Computed values

α-quartz SiO2(10-10) with 7.6 vicinal silanols per nm², after adsorbing 0.8 HF per nm², 1.31 nm² slab cell by HSE06//r²SCAN+rVV10 → highest occupied energy level in the top half of the slab with respect to vacuum -9.28 eV, lowest unoccupied eigenvalue of the upper half of the slab, aligned to the vacuum level -1.43 eV
amorphous oxide with a metal composition of In:Ga:Zn = 1:3:2, Ga atom (bonded to 4 O; 3.31 Å from the defect) at an O vacancy holding one H (charge +1; as H on metal; the missing O was bonded to 2 In, 1 Ga and 1 Zn; nearest metals In at 2.0 Å, Zn at 2.1 Å, In at 2.4 Å, Ga at 3.0 Å and Ga at 3.3 Å) by HSE06 on r²SCAN geometries (remark: such values missed their lab check; a learned potential made the glass) → ⁷¹Ga quadrupolar coupling constant C_Q -15.7 MHz
pristine (001) facet of m-HfO<sub>2</sub>, C atom (in C5HF6O2; bonded to 3 F and C; C-F 1.32 to 1.41 Å, C-C 1.56 Å) of reacted hexafluoroacetylacetone (enol) (split into C5HF6O2 (on Hf and O) and H (on O)), areal coverage of 0.95 per square nanometer by PBEsol ΔSCF on r²SCAN+rVV10 geometries (remark: its lab check passed, but had no case like this; the surface is metastable, as it has a lower form; other products may be lower; less sure, as electrons probably drifted into a level that the hole pulls down) → BE(C 1s) relative to E<sub>vac</sub> of the surface prior to adsorption (single-line experimental calibration) 297.11 eV
decomposition of SiH<sub>2</sub>I<sub>2</sub>* to SiH<sub>2</sub>I* + I* over silicon-terminated NbSi<sub>2</sub>(10-12) with preadsorbed fluorine (16.3 atoms/nm²), slab cell with a surface area of 1.53 nm² by RPBE//rev-vdW-DF2 (remark: not checked against measurements; the surface itself rearranges; it may split as it lands; the layer rearranges into a higher form than its reference, and a lower one may exist; an adsorbed state may be short-lived; the layer has a lower arrangement that the search missed; may include a further rebuilding of the surface) → surface reaction energy ΔE, each adsorbate in its own cell 2.03 eV
amorphous oxide with a metal composition of In:Ga:Zn = 1:3:6, O atom (bonded to 1 In and 3 Zn; 3.81 Å from the defect) at interstitial H (charge -1; as a hydroxyl; nearest metals Zn at 2.6 Å, Zn at 2.6 Å, Zn at 2.6 Å, Ga at 2.7 Å and Zn at 2.7 Å) by DFT-r2SCAN (remark: not checked against measurements; a learned potential made the glass; metals trap two of the electrons, and in HSE06 such forms are almost never as stable as charge +1; includes a lasting rearrangement of the glass; without the cell's charged background, about 0.2 eV higher per unit of positive charge; with the core hole its sign may differ) → O 1s XPS binding energy shift (initial-state approximation) referenced to the mean of all O sites in the defect-free film -0.04 eV, O 1s binding energy shift in the initial-state approximation, relative to the same atom without the defect -0.15 eV
reaction Cu(hfac)(cod)(g) + 7/6 [AlH(CH3)2]3(g) → CuAl2(s) + Al(hfac)(CH3)2(g) + 1/2 Al(CH3)3(g) + cod(g) + 7/2 CH4(g), cod: 1,5-cyclooctadiene, hfac: hexafluoroacetylacetonate by ωB97M-V with measured sublimation enthalpies and rev-vdW-DF2's formation energy of the solid (remark: this method missed its lab check) → heat of reaction at 298 K (ΔH) -3.02 eV
single Mo adatom on clean InAs(110) by r²SCAN+rVV10 (remark: this method missed its lab check on metal adatoms; the adatom is metastable, as it's lower once it enters or rearranges the surface; it lies within the top layers, so is no ordinary adatom; functionals disagree on its spin) → adatom binding energy relative to the free atom (negative = bound) -2.481 eV
cubic indium oxide, vanadium replacing In, q = +1, S = 1/2, 6-fold coordinated In site with a mean O–In distance of 2.19 Å, approximate C2 symmetry by DD-PBE0 on HSE06 geometries → summed spin population Σρ(In) 0.02 electrons, summed spin population Σρ(O) -0.02 electrons, summed spin population Σρ(V) 1.00 electrons
amorphous oxide with a metal composition of In:Ga:Zn = 2:1:1, O atom (bonded to 3 In; 3.89 Å from the defect) at an O vacancy with one H 3.1 Å away (charge -1; as H on metal; the missing O was bonded to 1 Ga and 2 Zn; the metals nearest to the vacant site are Zn at 1.6 Å, Ga at 1.6 Å, Zn at 2.2 Å, Zn at 2.6 Å and In at 3.3 Å) by LAK on r²SCAN geometries (remark: such values missed their lab check; a learned potential made the glass; the structure isn't a minimum in HSE06; it may ionize in a larger cell; metals trap two of the electrons, and in HSE06 such forms are almost never as stable as charge +1) → oxygen-17 quadrupolar coupling C_Q 5.00 MHz
amorphous oxide with a metal composition of In:Ga:Zn = 2:1:3, Ga atom (with a share of the trapped electrons; neighbours O at 1.86, 1.88 and 1.94 Å; nearest metal Zn at 2.53 Å; 1.56 Å from the defect) at an O vacancy (charge 0; the missing O was bonded to 1 Ga and 3 Zn; nearest metals Ga at 1.6 Å, Zn at 1.7 Å, Zn at 1.9 Å, Zn at 2.4 Å and Zn at 3.4 Å) by DFT-r2SCAN (remark: a learned potential made the glass) → change in atomic-sphere s occupancy Δn<sub>s</sub> (same atom, with the defect minus without) 0.07
cleavage of the Ge–Ge bond in the Ge cluster model GeH(GeH<sub>3</sub>)<sub>2</sub>-GeH<sub>3</sub> by aqueous NH<sub>2</sub>O⁻, 3 extra explicit H2O, [etchant] = 1 M, direct route, no adduct by PBE0-D3(BJ)/SMD//B3LYP-D4 (remark: this method missed its lab check; ωB97M-V's barriers for Ge and SiGe are far above those from measured etch rates) → effective activation Gibbs energy at 25 °C (maximum rise above the lowest preceding minimum, reactants included) 128.7 kJ/mol, base-10 logarithm of the per-bond Eyring rate in s⁻¹ at 25 °C and an etchant concentration of 1 mol L⁻¹ -9.7
α-AlF<sub>3</sub>(01-12), 5c site, ligand transfer F* + AlCl(CH3)2 → Cl* + AlF(CH3)2, which hands Cl to a top Al atom (originally bonded to 5 F), 1.92 nm² slab cell by rev-vdW-DF2//r²SCAN+rVV10 (remark: not checked against measurements) → relative energy of the most stable bound configuration found, referenced to the separated reactants -2.44 eV
(111) face of bare aluminum, ordered monolayer of the carboxylic acid C12H24O3 (R-COOH → RCOO* + ½ H2, R = 11-hydroxyundecyl) by BEEF-vdW on rev-vdW-DF2 geometries (remark: not checked against measurements; a thicker slab binds a little more weakly; a small difference, which magnifies errors) → incremental reaction energy per added molecule (3.63 → 4.15 nm⁻², negative if exothermic) -1.9 eV, incremental reaction energy per added molecule (4.15 → 4.84 nm⁻², negative if exothermic) -1.9 eV
Co(CO)<sub>3</sub>(NO)* → Co(CO)<sub>3</sub>* + NO* step on a mixed Al/Co-terminated CoAl(110) slab carrying 2.2 co-adsorbed CH<sub>3</sub>CH(CH<sub>2</sub>)CH<sub>3</sub> per nm², slab cell with a surface area of 0.91 nm² by RPBE//rev-vdW-DF2 (remark: the layer rearranges into a higher form than its reference, and a lower one may exist; the barrier may be far too high, as the top wasn't joined to the reactant; no saddle, as the path falls straight to the products) → highest energy on the proposed pathway, relative to the vapor-phase reactant -0.13 eV
amorphous In-Zn-O with In:Zn = 2:1, In atom (bonded to 5 O; 2.53 Å from the defect) at an O vacancy with one H 3.8 Å away (charge -1; as H on metal; the missing O was bonded to 3 In and 1 Zn; the metals nearest to the vacant site are Zn at 1.8 Å, In at 1.8 Å, In at 2.2 Å, Zn at 2.9 Å and In at 3.2 Å) by DFT-r2SCAN (remark: not checked against measurements; a learned potential made the glass; it may ionize in a larger cell; metals trap two of the electrons, and in HSE06 such forms are almost never as stable as charge +1; without the cell's charged background, about 0.2 eV higher per unit of positive charge; with the core hole its sign may differ) → In 1s XPS binding energy shift (initial-state approximation) referenced to the mean of all In sites in the defect-free film -0.38 eV, In 1s binding energy shift in the initial-state approximation, relative to the same atom without the defect -0.28 eV
GaN(10-10), with one F on each top Ga and one H on each top N, N atom (in C8H25HfN4; bonded to H, 2 C and Hf; donating an H bond to N) of reacted Hf(NMe2)4 (turned into C8H25HfN4 (with H from the slab, on F)), areal coverage of 1.01 per square nanometer by r²SCAN+rVV10 (remark: other products may be lower) → d(N–H) 1.03 Å, distance from N to its nearest bonded C neighbour 1.47 Å, longest N–C bond length 1.48 Å, d(N–Hf) 2.43 Å, H···N hydrogen-bond length (as donor) 2.06 Å, vertical offset Δz from the highest non-H atom of the pre-adsorption surface 1.3 Å
Hf<sub>0.5</sub>Zr<sub>0.5</sub>O<sub>2</sub> in space group Pca2₁ (No. 29), (101) film biaxially strained by 0%, one Hf<sub>16</sub>Zr<sub>16</sub>O<sub>64</sub> SQS, P reversal in 32 f.u., lowest path found, path unconstrained by HSE06 on r²SCAN+rVV10 geometries → calculated band gap (at the transition state) 5.74 eV
near-surface C out-diffusion in Mo(111), C areal density 1.9 nm⁻², from the energetically preferred site 2.15–4.3 Å below the surface to that in the top 2.15 Å by BEEF-vdW on rescaled rev-vdW-DF2 geometries (remark: the same calculation in rev-vdW-DF2 missed its lab check) → ZPE-uncorrected overall barrier 1.59 eV
the reaction Si2Cl6* → SiCl2SiCl3* + Cl* on Si-terminated PtSi(011) (axes b < a < c) precovered with 5.1 F per nm², 1.58 nm² cell by optB88-vdW//rev-vdW-DF2 (remark: the same calculation in rev-vdW-DF2 missed its lab check on clean surfaces' barriers; the layer rearranges into a higher form than its reference, and a lower one may exist) → activation barrier relative to the adsorbed reactant 2.70 eV, transition-state energy relative to the gas-phase reactant 2.10 eV, change in transition-state energy from the clean surface, with both energies relative to the gas 2.31 eV
SiH<sub>2</sub>Cl<sub>2</sub>* → SiHCl<sub>2</sub>* + H* on Si-terminated C54-TiSi<sub>2</sub>(111) with preadsorbed C<sub>6</sub>H<sub>6</sub> at 1.7 nm⁻², slab cell with a surface area of 1.82 nm² by harmonic transition-state theory on RPBE//rev-vdW-DF2 → log10 of the reverse rate constant in s⁻¹ at 300 °C, per site at unit coverages 7.9, log10 of the reactive sticking coefficient at 300 °C, neglecting site blocking by the layer -6.0
interstitial O in the near-interface region of the Al<sub>2</sub>SiO<sub>5</sub>/GaN(0001) system, 4.6 Å into the amorphous Al2SiO5 from interface 2, the N face, (000-1), of GaN against Al2SiO5, bonded to 2 Al + 1 O at charge 0, bonded to 2 Al at charge -2, Fermi level at the VBM of GaN, against O2 molecules by DFT-r2SCAN (remark: one site in one model; includes a wider rearrangement of the stack; the defect moves or rebonds away from this site; its depth differs with its charge; not checked against measurements) → E<sub>f</sub> (q = -2) 2.01 eV
initially bare TiN(100), then modified (added Cl: 16.8 per nm²), recoil ejection of TiCl3 from the surface, kick along the outward normal to the group TiCl3 as a whole, which has 3 Ti-Cl bonds to the surface and whose Ti lies 1.69 Å below the highest atom, 0.71 nm² cell at 0 K, one trajectory after a recoil of 2.662 eV by r²SCAN molecular dynamics (remark: may be off, as the trajectory didn't conserve energy well) → maximum slab-atom displacement d<sub>max</sub> as the TiCl<sub>3</sub> clears the surface 0.34 Å
amorphous oxide with a metal composition of In:Ga:Zn = 5:1:6, O atom (neighbours Zn at 1.96 Å (which has 4 O), Zn at 2.02 Å (4 O), Zn at 2.08 Å (3 O), In at 2.26 Å (6 O); 2.35 Å from the defect) at an O vacancy (charge 0; the missing O was bonded to 4 Zn; nearest metals Zn at 1.6 Å, Zn at 1.6 Å, Zn at 1.7 Å, Zn at 2.1 Å and Ga at 3.5 Å), convolved with a 1 eV broadening function, energies calibrated on the observed peak of ZnO by r²SCAN with a full core hole (remark: such values missed their lab check; a learned potential made the glass) → O K-edge onset energy (σ = 0.25 Mb) 531.97 eV, absorption-weighted mean photon energy ⟨E⟩ at the O K edge from 528 to 548 eV 538.27 eV, energy position of peak 1 of 3 in the O K-edge X-ray absorption near-edge structure 534.1 eV, O K-edge NEXAFS peak energy (2nd peak out of 3) 538.6 eV, O K-edge photoabsorption peak location (no. 3 of 3) 543.8 eV
4H-silicon carbide, Ir replacing Si (IrSi), polytype 4H, h site of the Si sublattice, defect charge +1 by PBEsol (partly with r²SCAN force constants) + T-matrix (remark: not checked against measurements; the defect's scattering is probably a little low; a charged defect's resonance can depend on the cell's size; from a small supercell, whose images affect the defect strongly; the force constants are rough) → lowest resonance frequency of phonon scattering from scattering phase shifts, sharp and broad resonances alike 3.2 THz